Calculations on Mo(CO)6 adsorbed on a full inhibitor layer of (dimethylamino)dimethyl(octyl)silane (bound by SiMe2(nOct)(NMe2) → SiC12H28N* + ½ H2; 1.1 per nm²), less one molecule per cell, on clean TiN(100) surface (lateral cell area: 1.78 nm²) with r2SCAN+rVV10 (remark: its electronic state is in doubt) yield a shortest O–Ti distance between the molecule and the surface (O in the molecule, Ti in the surface) of 2.12 Å, a shortest C–Ti distance between the molecule and the surface (C in the molecule, Ti in the surface) of 2.11 Å, a Mo height of the precursor above the pristine layer's top heavy atom of -1.5 Å and a net charge of the adsorbed molecule by Bader charge analysis of -1.43 e.